Calculations on orthorhombic antipolar Hf0.5Zr0.5O2 (space group No. 61, Pbca) containing manganese on 9.38% of its cation sites and charge-balancing oxygen vacancies on 4.69% of its O sites (fully relaxed, single Zr15Hf14Mn3O61 SQS) with r2SCAN+rVV10 yield a mean Bader charge of Mn of 1.52 e, a mean Bader charge of Hf of 2.72 e, a mean Bader charge of Zr of 2.68 e and a mean Bader charge of O of -1.36 e.